DFT results

According to DFT (r2SCAN), Sc₂Mn₂Ga₂C (C2/m) (at p = 10 GPa) has an atomic volume of 14 Å^3/atom.